DFT results

| Crystal | Space group | System | Theory | Remark | Result |
|---|---|---|---|---|---|
| Al5CuY3 | - | slab cut parallel to the (10-10) plane, ≈12-Å-thick layer with the outermost Y substituted by Tb, indices in the ordered crystal's lattice basis | DFT-PBEsol | - | net moment 0.69 μB/atom |
| LiKCsSb | P2_1/m | - | PBEsol+D3 | doubtful: it includes the strain energy of another functional's geometry | energy of mixing from K2LiSb and Cs2LiSb in the Cmcm structure -6.905 meV/atom |
| CdS | R3m | neutral hydrogen in an interstitial position, calculated in a cell of 24 atoms | DFT-PBEsol | doubtful: the moment doesn't fit the electron count, so bands are partly filled on this k-mesh | net spin moment of the cell 0.630 μB; largest spin moment on one atom 0.086 μB |
| La2Hf2O5Se2 | I4/mmm | (101) surface, 4.0 Å film | r²SCAN+rVV10 | - | surface energy 1.00 J/m2 |